Calculated properties

## MgCd2Zn3S6 (P3m1)
r2SCAN meta-GGA results
calculated largest E_g near the Fermi energy: 1.976 eV
calculated HOMO-LUMO energy gap ΔE_HL: 1.976 eV

## Mg4Sc5Au (#123), neutral V_{Au} defect, simulation box of 40 atoms
HSE03 results
mean density of states in a window of roughly ±0.4 eV centred on E_F: 0.783 states/eV per atom

## K2MgH4 (#139), (001) face, 20.1 Å thin film
r2SCAN meta-GGA results
calculated min. direct gap: 3.457 eV

## CdHg2Se2Te (#36), (100) face, 6.6 Å thin film
HISS results
electron affinity (EA): 3.79 eV

## TaPtS2Se2 (#8), ultrathin sheet, 4 ML
HSE12s results
remark: doubtful
workfunction: 4.76 eV

## BaCuPS4 (I-4)
DD-r²SCANH results
calculated largest E_g near the Fermi energy: 3.721 eV
calculated HOMO-LUMO energy gap ΔE_HL: 3.721 eV

## Y4Au3Zn (P4/mmm), Ni substituting for Zn, 1 in 4
r²SCAN+rVV10 results
remark: doubtful: it includes the strain energy of another functional's geometry
substitution energy E_sub: 0.35 eV

## SrZn2GeSi (#107), (100) face, 8.7 Å thin film
DFT (PBEsol) results
workfunction: 3.48 eV

## platinum(IV) selenide (PtSe2) (#166), ultrathin sheet, 3 ML
HSE12s results
electron affinity (EA): 4.58 eV

## TaV3Te8 (P-6m2), As substituting for Te (site 4 of 4), 1 in 24
r²SCAN+D3(BJ) results
mean density of states in a window of roughly ±0.4 eV centred on E_F: 0.454 states/eV per atom
spin polarisation of the electronic states near the Fermi level: 39.45 %
maximum spin magnetic moment on a single atom: 1.442 μ_B

## GaAl5N5P (#146), Ge_{Al} defect (site 1 of 3), substitution level 1/10
WC results
remark: doubtful: the moment doesn't fit the electron count, so bands are partly filled on this k-mesh
calculated largest E_g near the Fermi energy: 1.428 eV
calculated HOMO-LUMO energy gap ΔE_HL: 0.000 eV

## PtSTe (#12), neutral O_{i} defect, 36 atoms per supercell, pure elements as reference
r²SCAN+D3(BJ)-ATM results
remark: doubtful: it includes the strain energy of another functional's geometry
formation energy: -0.76 eV